First-principles data

HSE06 run on Au4Li4Ge (space group I4/mmm) finished: V/N = 16 Å³/atom